Computed values

1. amorphous InGaZnO4, O atom (bonded to 1 In and 2 Ga; 3.58 Å from the defect) at interstitial H (charge +1; as a hydroxyl; nearest metals Zn at 2.2 Å, Ga at 2.3 Å, In at 2.4 Å, In at 2.6 Å and Zn at 2.7 Å): LAK on r²SCAN geometries (remark: such values missed their lab check; a learned potential made the glass) quadrupole coupling C_Q of ¹⁷O 3.29 MHz